{"formula": "half-Heusler VCoGe", "case": "600 K", "xc": "r2SCAN", "frequency below which heat is carried in 100 nm grains (50%) [cm-1]": 136, "frequency below which heat is carried in 100 nm grains (90%) [cm-1]": 258}
{"formula": "Rb2Zr(IO3)6", "sg": "R-3", "case": "600 K", "xc": "r2SCAN", "frequency below which heat is carried in 100 nm grains (50%) [cm-1]": 37, "frequency below which heat is carried in 100 nm grains (90%) [cm-1]": 322}
{"formula": "ordered BaAs0.5P0.5", "sg": "Cm", "case": "600 K", "xc": "r2SCAN+rVV10", "frequency below which heat is carried in 100 nm grains (50%) [cm-1]": 47, "frequency below which heat is carried in 100 nm grains (90%) [cm-1]": 103}
{"formula": "ErFeO3 orthoferrite", "case": "300 K", "xc": "r2SCAN+U", "frequency below which heat is carried in 100 nm grains (50%) [cm-1]": 76, "frequency below which heat is carried in 100 nm grains (90%) [cm-1]": 302}
{"formula": "trigonal V6C5", "case": "600 K", "xc": "r2SCAN", "frequency below which heat is carried in 100 nm grains (50%) [cm-1]": 156, "frequency below which heat is carried in 100 nm grains (90%) [cm-1]": 209}
{"formula": "gillardite (Cu3Ni(OH)6Cl2)", "case": "300 K", "xc": "r2SCAN+U", "frequency below which heat is carried in 100 nm grains (50%) [cm-1]": 71, "frequency below which heat is carried in 100 nm grains (90%) [cm-1]": 174}
{"formula": "BiInTe", "sg": "Pnma", "case": "300 K", "xc": "r2SCAN+rVV10", "frequency below which heat is carried in 100 nm grains (50%) [cm-1]": 31, "frequency below which heat is carried in 100 nm grains (90%) [cm-1]": 55}
{"formula": "RbBi3S5", "sg": "Pnma", "case": "300 K", "xc": "r2SCAN+rVV10", "frequency below which heat is carried in 100 nm grains (50%) [cm-1]": 33, "frequency below which heat is carried in 100 nm grains (90%) [cm-1]": 145}
{"formula": "Ba2MnTeSe2", "sg": "Pnma", "case": "300 K", "xc": "r2SCAN+rVV10", "frequency below which heat is carried in 100 nm grains (50%) [cm-1]": 43, "frequency below which heat is carried in 100 nm grains (90%) [cm-1]": 88}
{"formula": "InSbSe", "sg": "Cm", "case": "at 600 K", "xc": "r2SCAN+rVV10", "frequency below which heat is carried in 100 nm grains (50%) [cm-1]": 37, "frequency below which heat is carried in 100 nm grains (90%) [cm-1]": 74}
{"formula": "Ca3Te2Se", "sg": "Immm", "case": "300 K", "xc": "r2SCAN+rVV10", "frequency below which heat is carried in 100 nm grains (50%) [cm-1]": 68, "frequency below which heat is carried in 100 nm grains (90%) [cm-1]": 108}
{"formula": "PtCrSbO6", "sg": "P42nm", "case": "at 300 K", "xc": "r2SCAN+U", "frequency below which heat is carried in 100 nm grains (50%) [cm-1]": 114, "frequency below which heat is carried in 100 nm grains (90%) [cm-1]": 241}
{"formula": "Cu3Nb2O8", "sg": "P-1", "case": "at 600 K", "xc": "r2SCAN", "frequency below which heat is carried in 100 nm grains (50%) [cm-1]": 65, "frequency below which heat is carried in 100 nm grains (90%) [cm-1]": 311}
{"formula": "ordered Rb0.5K0.5ZnSb", "sg": "P-3m1", "case": "300 K", "xc": "r2SCAN+rVV10", "frequency below which heat is carried in 100 nm grains (50%) [cm-1]": 58, "frequency below which heat is carried in 100 nm grains (90%) [cm-1]": 125}
{"formula": "Ba2Mg2P3", "sg": "C2/m", "case": "600 K", "xc": "r2SCAN+rVV10", "frequency below which heat is carried in 100 nm grains (50%) [cm-1]": 48, "frequency below which heat is carried in 100 nm grains (90%) [cm-1]": 188}
{"formula": "Nd3NiAlS7", "sg": "P63", "case": "at 600 K", "xc": "r2SCAN", "frequency below which heat is carried in 100 nm grains (50%) [cm-1]": 39, "frequency below which heat is carried in 100 nm grains (90%) [cm-1]": 101}
{"formula": "La3ZnAlS7", "sg": "P63", "case": "at 600 K", "xc": "r2SCAN", "frequency below which heat is carried in 100 nm grains (50%) [cm-1]": 45, "frequency below which heat is carried in 100 nm grains (90%) [cm-1]": 113}
{"formula": "shandite Co3InSnS2", "case": "300 K", "xc": "r2SCAN", "frequency below which heat is carried in 100 nm grains (50%) [cm-1]": 115, "frequency below which heat is carried in 100 nm grains (90%) [cm-1]": 235}
{"formula": "FeF3", "sg": "Fd-3m", "case": "at 600 K", "xc": "r2SCAN+U", "frequency below which heat is carried in 100 nm grains (50%) [cm-1]": 62, "frequency below which heat is carried in 100 nm grains (90%) [cm-1]": 290}
{"formula": "CrON", "sg": "C2/m", "case": "300 K", "xc": "r2SCAN", "frequency below which heat is carried in 100 nm grains (50%) [cm-1]": 194, "frequency below which heat is carried in 100 nm grains (90%) [cm-1]": 348}
{"formula": "Sr3Ga2N4", "sg": "Pnna", "case": "at 300 K", "xc": "r2SCAN", "frequency below which heat is carried in 100 nm grains (50%) [cm-1]": 62, "frequency below which heat is carried in 100 nm grains (90%) [cm-1]": 272}
{"formula": "NiAl2Cl8", "sg": "C2/c", "case": "300 K", "xc": "r2SCAN+U+rVV10", "frequency below which heat is carried in 100 nm grains (50%) [cm-1]": 38, "frequency below which heat is carried in 100 nm grains (90%) [cm-1]": 150}
{"formula": "double perovskite Ba2InTaO6", "case": "600 K", "xc": "r2SCAN", "frequency below which heat is carried in 100 nm grains (50%) [cm-1]": 104, "frequency below which heat is carried in 100 nm grains (90%) [cm-1]": 307}
{"formula": "vaterite-type GdBO3", "sg": "C2/c", "case": "300 K", "xc": "r2SCAN", "frequency below which heat is carried in 100 nm grains (50%) [cm-1]": 72, "frequency below which heat is carried in 100 nm grains (90%) [cm-1]": 233}
{"formula": "LaVO4", "sg": "P4/nbm", "case": "600 K", "xc": "r2SCAN", "frequency below which heat is carried in 100 nm grains (50%) [cm-1]": 94, "frequency below which heat is carried in 100 nm grains (90%) [cm-1]": 424}
{"formula": "Mn2ZrS4", "sg": "P4122", "case": "at 300 K", "xc": "r2SCAN", "frequency below which heat is carried in 100 nm grains (50%) [cm-1]": 44, "frequency below which heat is carried in 100 nm grains (90%) [cm-1]": 107}
{"formula": "CrAsTe", "sg": "Pca2_1", "case": "600 K", "xc": "r2SCAN", "frequency below which heat is carried in 100 nm grains (50%) [cm-1]": 64, "frequency below which heat is carried in 100 nm grains (90%) [cm-1]": 103}
{"formula": "perovskite LaRhO3", "case": "300 K", "xc": "r2SCAN", "frequency below which heat is carried in 100 nm grains (50%) [cm-1]": 80, "frequency below which heat is carried in 100 nm grains (90%) [cm-1]": 225}
{"formula": "w-BN", "case": "600 K", "xc": "r2SCAN", "frequency below which heat is carried in 100 nm grains (50%) [cm-1]": 573, "frequency below which heat is carried in 100 nm grains (90%) [cm-1]": 807}
{"formula": "LaYO2(O2)", "sg": "Cm", "case": "300 K", "xc": "r2SCAN", "frequency below which heat is carried in 100 nm grains (50%) [cm-1]": 97, "frequency below which heat is carried in 100 nm grains (90%) [cm-1]": 206}
{"formula": "MnIn2Se2S2", "sg": "C2", "case": "300 K", "xc": "r2SCAN+rVV10", "frequency below which heat is carried in 100 nm grains (50%) [cm-1]": 40, "frequency below which heat is carried in 100 nm grains (90%) [cm-1]": 79}
{"formula": "BaAl2GeS6", "sg": "P1", "case": "600 K", "xc": "r2SCAN", "frequency below which heat is carried in 100 nm grains (50%) [cm-1]": 46, "frequency below which heat is carried in 100 nm grains (90%) [cm-1]": 332}